Calculated properties

compound & space group & case & theory & remark & result \\
\hline
Ag2Cu2In & R-3m & - & PBEsol & without LO-TO splitting & ω_max(Γ) 235 cm-1 \\
monoclinic LiTlZnSe2 (010) & C2/m & 6.2-Å-thick slab & LDA & - & electron affinity 3.57 eV \\
trigonal InAl2As3 & P3m1 & neutral missing Al atom (site 4 of 4), simulation box of 36 atoms & HSE06 & doubtful & calculated largest gap near E_F 0.425 eV; M_tot per cell 1 μB \\
In4Ga3AlSb8 & Pm & Si substituting for Ga (site 1 of 3), 1 in 6 & PBEsol & doubtful & energy of substitution 1.07 eV \\
MoRuCoAl9 & R3 & Fe substituting for Co, 1 in 4 & PBEsol & - & energy of substitution 0.23 eV \\
Cr3Ge & Pm-3n & Pb substituting for Cr, 1 in 24 & N12 & - & near-Fermi-level density of states (DOS, window half-width ≈ 0.4 eV) 0.900 states/eV per atom \\
triclinic CrTeBr & P-1 & - & rVV10 & - & harmonic mean of the directional hole effective masses 0.582 m_0; largest atomic spin magnetic moment 3.116 μB \\
triclinic Lu4Sc2IrO12 & P1 & - & r²SCAN & doubtful & m_e* 1.78 m_0 \\
rhombohedral Cd7S4Se3 & R3m & neutral missing Cd atom (site 3 of 7), 42-atom cell, chemical potentials of the pure elements & r²SCAN & - & E_form 4.46 eV \\
trigonal VSn4S5Se5 & P3m1 & neutral missing Sn atom (site 3 of 4), 45-atom cell, chemical potentials of the pure elements & rVV10 & - & E_form 3.77 eV \\
tetragonal Y5Pd4In & P4/mmm & Ca-for-Y substitution (14-fold site), 1/20 substitution & r²SCAN & doubtful & energy of substitution 0.24 eV \\
orthorhombic Ba2Sr3Pd (100) & Immm & 8.8-Å-thick slab & rev-vdW-DF2 & - & calculated bandgap energy 0.00 eV \\
tetragonal CaPd2InGa (100) & P4/nmm & 6.5-Å-thick slab & HSE06 & - & work function Φ 3.82 eV \\
orthorhombic Ag7Cu & Cmmm & neutral missing Ag atom (next to 12 Ag), simulation box of 32 atoms & PBEsol & doubtful & near-Fermi-level density of states (DOS, window half-width ≈ 0.4 eV) 0.254 states/eV per atom \\
ScZrRuCo & F-43m & - & BEEF-vdW & - & calculated bandgap energy 0.00 eV \\
hexagonal VW3B8 & P6/mmm & - & r2SCAN-L & - & calculated bandgap energy 0.00 eV \\
cubic Rb2NaAlH6 & Fm-3m & Sn-for-Al substitution, 1/4 substitution & LDA (VWN) & doubtful & M_tot per cell 0.000 μB; largest atomic spin magnetic moment 0.000 μB \\
monoclinic MgGa5 & C2/m & neutral interstitial B, 36-site supercell, μ_Mg at the Mg-rich limit & HSE06 & doubtful: it includes the strain energy of another functional's geometry & E_form 1.67 eV \\
tetragonal MgGeN2 & I-42d & As-for-N substitution, 1/20 substitution & r²SCAN & - & lattice parameter along the a axis 4.750 Å; unit cell dimension c 8.631 Å; average of the 4 shortest interatomic distances from the doping site 2.338 Å; relative variation of the volume per atom 3.825 % \\
trigonal Zr3NbAl2C2 (11-20) & P3m1 & 4.8-Å-thick slab & r²SCAN & - & near-Fermi-level density of states (DOS, window half-width ≈ 0.2 eV) 0.643 states/eV per atom \\
monoclinic ZrSn3Se8 & P2/m & - & rVV10 & doubtful & near-Fermi-level density of states (DOS, window half-width ≈ 0.4 eV) 0.279 states/eV per atom \\
Sr4Au3Bi & I4/mmm & Ag substituting for Au (site 1 of 2), 1 in 15 & vdW-DF3-opt2 & - & near-Fermi-level density of states (DOS, window half-width ≈ 0.4 eV) 0.497 states/eV per atom \\
Cs2Rb2OAt2 & I4/mmm & (100) surface, 5.7 Å film & r²SCAN & - & calculated E_g^dir 1.737 eV \\
cubic VIr7 & Fm-3m & neutral vanadium on the Ir site (next to 10 Ir and 2 V), 32-site supercell, μ_Ir at the Ir-rich limit & r2SCAN+D3(BJ) & - & E_form 1.15 eV \\